{"compound": "SnTi3O8", "space_group": "C222, no. 21", "method": "AM05", "energy of mixing from TiO2 and SnO2 in the I41/amd structure [meV/atom]": 27.94}